DFT results

delafossite copper aluminum dioxide in R-3m, No. 166, biaxial ε∥ = +1%, (10-10) plane | PBE0 | calculated minimum vertical band gap: 4.832 eV
Al2CuAgS4 in I-42m, No. 121 | r2SCAN+D3(BJ) | mean atomic volume: 19.4 Å^3/atom